Calculated properties

| Crystal | Space group | Method | Calculated excess of the least direct gap over the band gap in TASK [eV] |
|---|---|---|---|
| CdSiS3 | Pc | TASK | 0.14 |